Computed values

formula & space group & case & method & remark & result \\
\hline
CoSi & P213 & Ga on Co's site & RPBE & not checked against measurements; may not be converged with the cell's size & defect formation energy relative to the lowest-energy Ga site at the Co-rich limit where a native defect becomes spontaneous 3.84 eV; defect formation energy relative to the lowest-energy Ga site at the Si-rich limit where a native defect becomes spontaneous 0.39 eV; formation energy relative to the most stable Ga site, at the midpoint of the chemical potential range 2.12 eV \\
Al-doped rutile TiO$_{2}$ with 1 Al replacing Ti and 1 interstitial H per 8 formula units & - & lowest arrangement found, (110) film at 0% biaxial strain, space group P1, the ideal rutile cell's axes a ≤ b & PBEsol on r2SCAN+rVV10 geometries & this method missed its lab check & ε$_{∞}$,aa 6.41; ion-clamped dielectric constant along b 6.50; high-frequency dielectric constant along c 7.49 \\
[CrF$_{6}$]³⁻ dissolved in water & - & octahedral, quartet & ωB97M-V/SMD//B3LYP-D4 with 12 explicit outer waters & - & total IAO charge on the outer water molecules -0.70 e \\
amorphous Al2O3 between TiN(001) electrodes with 5.2 more O per nm² & - & Ti atom (bonded to 1 O at 1.90 Å and 6 N at 2.10 to 2.35 Å; bonded to the added O; 4.3 Å into the electrode from the electrode's outer plane) at interstitial O (3.2 Å into the electrode from the electrode's outer plane) in a stack & PBEsol ΔSCF on r2SCAN geometries & atoms' shifts narrowly missed their lab check; one small model of the interface; the stack has a lower, rebuilt form & ΔBE (Ti 2p, same atom, with defect minus without) 0.28 eV; contribution of initial-state effects to the titanium 2p XPS shift compared with the same atom without the defect 0.27 eV; core-hole screening contribution to the Ti 2p shift with respect to the same atom in the absence of the defect 0.01 eV \\
InGaZnO$_{4}$ & P2/m & complex formed by an O-site vacancy and a N substitutional on O, Ga and Zn ordered in rows, charge -1, on the O site with 2 Ga at 1.88 to 2.15 Å and 2 Zn at 1.97 Å and the O site with 2 Ga at 1.90 Å and 2 Zn at 1.99 to 2.34 Å, atom: O with 2 Ga at 1.85 to 2.29 Å and 2 Zn at 1.93 to 2.03 Å, 2.8 Å from the defect & HSE06 ΔSCF on r2SCAN geometries & such values missed their lab check & ΔE$_{B}$(O 1s) relative to the same site in the perfect lattice -0.91 eV; O 1s core-level binding energy shift relative to the average over O sites in the perfect crystal -0.85 eV \\
dried amorphous SiO$_{2}$ with 1.4 × 10¹⁴ free OH/cm² and strained, exposed surface Si & - & AsH3 adsorbed, 1.45 nm² cell, gas at 10 Pa & transition-state theory on HSE06-D3(BJ)//r2SCAN+rVV10 & not checked against measurements; one patch of a glass that a learned potential made; the slab has a lower form & log10 of the equilibrium fractional coverage by the intact molecule at 250 °C, ignoring reactions -7.0 \\
amorphous In-Ga-O with In:Ga = 3:1 & - & O atom (bonded to 3 Ga; 3.33 Å from the defect) at an O vacancy holding one H (charge -1; as H on metal; the missing O was bonded to 1 In and 2 Ga; nearest metals Ga at 1.8 Å, In at 2.0 Å, Ga at 2.7 Å, Ga at 3.0 Å and Ga at 3.5 Å) & r2SCAN & not checked against measurements; a learned potential made the glass; it may ionize in a larger cell; metals trap two of the electrons, and in HSE06 such forms are almost never as stable as charge +1; without the cell's charged background, about 0.2 eV higher per unit of positive charge; with the core hole its sign may differ & initial-state O 1s binding energy relative to the average for oxygen in the defect-free film 0.30 eV; initial-state contribution to the O 1s binding energy shift, referenced to the same atom with no defect present 0.00 eV \\
an O vacancy in amorphous In-Ga-Zn oxide (In:Ga:Zn = 1:1:4) & - & mean over sites, Fermi level at the conduction band minimum, against ½O2 & HISS & a learned potential made the glass; not checked against measurements & E^f (q = +2) 4.55 eV \\
an O vacancy near the interface of amorphous HfO2 on amorphous InGa3Zn2O8 & - & 2.6 Å into the amorphous InGa3Zn2O8 from interface 2, at a site bonded to 1 Ga + 1 In + 1 Zn & r2SCAN & one site in one model; one charge is only metastable; the glass itself may hold the carrier; not converged with the cell's size; a lower structure may be missing; the same calculation in HSE06 missed its lab check & E$_{t}$ − E$_{v}$ (+2/+1), a-InGa$_{3}$Zn$_{2}$O$_{8}$ 2.52 eV; E$_{t}$ − E$_{v}$ (+2/0), a-InGa$_{3}$Zn$_{2}$O$_{8}$ 2.01 eV \\
zinc-blende ZnTe & - & Re substitutional on Zn & DD-RSH-CAM & - & lowest stable charge state -2 e \\
Ti-substituted Pbca ZrO$_{2}$ (antipolar orthorhombic), Ti/(all cations) = 18.8% & - & stress-free, one quasi-random Zr26Ti6O64 cell & LDA & not checked against measurements & relative energy with respect to the ferroelectric Pca2_1 phase -7.2 meV per formula unit \\
V_N near the interfaces of Si$_{3}$N$_{4}$ on polar-terminated Al$_{0.25}$Ga$_{0.75}$N & - & 1.2 Å into the amorphous Si3N4 from interface 1, the metal face, (0001), of Al0.25Ga0.75N against Si3N4, total charge +1, reaction: the N vacancy + H2 → 2 H on its cations & r2SCAN & one path at one site in one model; only H's modes are counted; not checked against measurements & zero-point energy correction to the forward activation energy, with hydrogen -0.040 eV; zero-point energy of the transition state minus that of the reactant state, with deuterium -0.028 eV; ΔZPE of the reverse barrier with hydrogen -0.089 eV; zero-point correction to the reverse barrier with deuterium -0.063 eV; zero-point energy correction to the reaction energy, with hydrogen 0.049 eV; zero-point vibrational energy (ZPVE) correction to the energy of reaction, deuterium case 0.035 eV \\
Ti(CH3)Cp adsorbed on Si-terminated C49-TiSi2(021) (axes a < c < b) & - & - & optB88-vdW//rev-vdW-DF2 & the same calculation in rev-vdW-DF2 missed its lab check & E$_{form}$ (ref. Ti(s), CH$_{4}$(g), H$_{2}$(g)) 3.84 eV \\
ferroelectric Pca21-phase Hf$_{0.5}$Zr$_{0.5}$O$_{2}$ with uncompensated V_O (3.12% of O sites) & - & (111) film at +2% biaxial strain, one quasi-random Hf16Zr16O62 cell & r2SCAN+rVV10 & - & effective coordination of Hf atoms 6.6; mean bond length around Hf 2.143 Å; effective coordination of Zr atoms 6.3; mean bond length around Zr 2.150 Å; effective coordination of O atoms 3.4; mean bond length around O 2.146 Å \\
amorphous Si3N4 with 4.3 NH2 and 4.3 NH per nm² & - & tetrakis(dimethylamido)hafnium adsorbed on a full inhibitor layer of trichloro(propyl)silane (bound by Si(nPr)Cl3 + H* → SiC3H7Cl2* + HCl; 2.6 per nm²), less one molecule per cell,, 1.16 nm² cell & ωB97M-V//r2SCAN+rVV10 & not checked against measurements; a better pose may have been missed; one patch of a glass that a learned potential made; the slab has a lower form & adsorption energy for molecular (undissociated) adsorption, negative if favorable -0.72 eV \\
dissociation of [MoO$_{2}$Cl(OH)(H$_{2}$O)$_{2}$] into [MoO$_{3}$Cl]⁻, H⁺ and 2 H$_{2}$O in water & - & - & PBE0-D3(BJ)/SMD//B3LYP-D4 with 12 explicit outer waters & the same calculation in ωB97M-V/SMD missed its lab check; the method's mean absolute error on like measurements is 2.2 log units & pKa (25 °C) 1.5 \\
Cu(acac)2 adsorbed on hydroxylated α-Al2O3(0001), with 15.3 bridging OH per nm² & - & coverage 0.73 per nm², intact & r2SCAN+rVV10 & - & Q$_{Bader}$(adsorbate), net 0.00 e; ΔE$_{vac}$ on adsorption -0.08 eV; adsorbate spin magnetic moment from Hirshfeld partitioning (absolute value) 0.99 μ_B \\
amorphous In-Ga-Zn oxide (In:Ga:Zn = 1:1:2) & - & O atom (bonded to 1 In and 3 Zn; 3.87 Å from the defect) at interstitial H (charge -1; as a hydroxyl; nearest metals Zn at 2.6 Å, Zn at 2.6 Å, Ga at 2.6 Å, Ga at 2.6 Å and In at 2.9 Å) & LAK on r2SCAN geometries & such values missed their lab check; a learned potential made the glass; metals trap two of the electrons, and in HSE06 such forms are almost never as stable as charge +1; includes a lasting rearrangement of the glass & C_Q (e²qQ/h) of ¹⁷O -3.20 MHz \\
Si(001)–SiO$_{2}$ interface & - & O atom (bonded to 2 Si at 1.63 Å with an angle of 128°; 3.4 Å from the defect's centre; 4.7 Å into the amorphous SiO2 from the interface) at a Si dangling bond (backed by three O) (charge 0; spin moment 1 μB; 3.1 Å into the amorphous SiO2 from the interface) in a stack & HSE06 & one small model of the interface & oxygen partial atomic charge (IAO scheme, ground state) -0.92 e \\
amorphous In-Ga-O with In:Ga = 1:1 & - & O atom (neighbours Ga at 1.89 Å (which has 5 O), Ga at 1.92 Å (4 O), In at 2.26 Å (6 O), In at 2.26 Å (5 O)), defect-free, quenched sample 4, 1 eV broadening, energy scale calibrated to ZnO's measured peak & LAK with a full core hole on r2SCAN geometries & such values missed their lab check; a learned potential made the glass & O K-edge XANES onset energy at σ = 0.25 Mb 532.45 eV; centroid energy of the O K-edge absorption spectrum between 528 and 548 eV 538.56 eV; E$_{peak}$ (O K-edge XAS, peak 1 of 3) 533.5 eV; position of the 2nd of 3 oxygen K-edge absorption peaks 535.1 eV; position of the 3rd of 3 oxygen K-edge X-ray absorption peaks 537.1 eV \\
Cu & Fm-3m & N_i–N_i defect pair, 108-site supercell, 4.37 Å apart, sharing no host neighbours, each N beside 6 Cu & PBEsol on rescaled r2SCAN geometries & not checked against measurements; may not be converged with the k-mesh & E$_{b}$ (positive if bound) 0.001 eV \\
amorphous Ga-Zn-O with Ga:Zn = 1:1 & - & Zn atom (bonded to 3 O and 1 H; to 4 O without the defect; 1.83 Å from the defect) at an O vacancy holding two H (charge 0; as two H on metals; the missing O was bonded to 2 Ga and 2 Zn; nearest metals Ga at 1.9 Å, Zn at 2.3 Å, Zn at 2.7 Å, Zn at 3.0 Å and Ga at 3.0 Å) & r2SCAN & not checked against measurements; a learned potential made the glass; with the core hole its sign may differ & initial-state Zn 1s binding energy relative to the average for zinc in the defect-free film 0.53 eV; initial-state contribution to the Zn 1s binding energy shift, referenced to the same atom with no defect present 0.15 eV \\
amorphous SiOCN (hydrogen content 11 at.%, cell composition Si$_{40}$O$_{40}$N$_{18}$C$_{10}$H$_{14}$) & - & reaction Si-N + NH3 → Si-NH2 + H-N of one molecule with one Si-N bond, at one 1.73 Å bond picked as typical, with the attacked Si bonded to 2 O, 1 N and 1 C, and the leaving N to 3 Si at angles of 116° and 118° to the bond & r2SCAN on r2SCAN+rVV10 geometries & the same calculation in r2SCAN+rVV10 missed its lab check on reaction energies; the glass is a bond-switching model; the attacked bond doesn't fully break & ΔE$_{rxn}$ (vs. free molecule + empty glass, negative = favourable) 1.94 eV \\
Si(OEt)4 adsorbed on bare Pt(111) & - & coverage 0.94 per nm², intact & r2SCAN+rVV10 & - & closest bonding distance of adsorbate O to surface Pt 2.56 Å; maximum change in C–O bond length upon adsorption 0.017 Å \\